Computed values

r2SCAN+rVV10 run on Cs2SnAs (Pbcm) finished: ΔH_f = -0.57 eV atom⁻¹
DFT (r2SCAN) run on Y5AlGe5 (Cmcm) finished: computed E_g = 0.00 eV
r2SCAN+U run on BaLa4Cu5O12 (P4/m) finished: net magnetization = 0.00 μB per atom
DFT (r2SCAN) run on LaRhSn5 (P4/mmm) finished: (ρλ)_max (worst transport axis) = 20.1 ×10⁻¹⁶ Ω m²
DFT (r2SCAN) run on Fe4NiRh (C2/m) finished: ΔH_f = -0.10 eV atom⁻¹
r2SCAN+rVV10 run on BaZrBi2 (R-3m) finished: C11 = 80.1 GPa, C12 = 25.0 GPa, C13 = 39.5 GPa, C33 = 83.4 GPa, C44 = 42.5 GPa, C14 = 20.3 GPa
DFT (r2SCAN) run on AgBi2IrO8 (Cmmm) finished: net magnetization = 0.00 μB per atom
DFT (r2SCAN) run on Sr6Au2P (Pnnm) finished: (ρλ)_max (worst transport axis) = 54.5 ×10⁻¹⁶ Ω m²
r2SCAN+rVV10 run on SrCaCdBiAs (Cmc21) finished: computed minimum direct band gap = 0.61 eV, computed energy gap including spin-orbit interaction = 0.30 eV
DFT (r2SCAN) run on MgCu4Zn2 (I4/mmm) finished: Re(ε) at 633 nm = -24, imaginary part of the dielectric constant at a wavelength of 633 nm = 17
r2SCAN+rVV10 shifted to the HSE06 gap run on C14H16S4 (P-1) finished: photon energy at which the direct absorption coefficient reaches 1 μm⁻¹ = 3.20 eV, computed absorption onset relative to the band gap = 0.12 eV, photon energy at which the direct absorption coefficient reaches 10 μm⁻¹ = 3.45 eV, absorption coefficient at 589 nm from direct transitions = 0.00 per μm, η_max of an ideal 0.5 μm thick solar cell (direct transitions only) = 2.8 %
DFT (r2SCAN) run on HfCo3B2 (P6/mmm) (remark: metallic, and in good metals electrons carry most of the heat) finished: B/G ratio = 1.55, v_l = 6.99 km/s, sound velocity v_T (shear mode) = 4.12 km/s, mean acoustic wave velocity = 4.56 km/s, θ_D = 630 K, glass limit of κ_lat = 1.8 W/mK
DFT (r2SCAN) run on SrLaPd4Si4 (P4/mmm) finished: C11 = 186 GPa, C12 = 67.5 GPa, C13 = 86.5 GPa, C33 = 169 GPa, C44 = 65.2 GPa, C66 = 42.3 GPa
DFT (r2SCAN) run on Y2Al2SnSi (Amm2) finished: average net Bader charge per Y atom = 1.55 e, average net Bader charge per Al atom = 0.50 e, average net Bader charge per Sn atom = -1.88 e, average net Bader charge per Si atom = -2.22 e
DFT (r2SCAN) run on YAg2Sn2 (P4/nmm) finished: (ρλ)_max (worst transport axis) = 106 ×10⁻¹⁶ Ω m²
DFT (r2SCAN) run on Mg2Zr2Zn15 (R-3m) finished: DOS at the Fermi level = 0.22 per eV per atom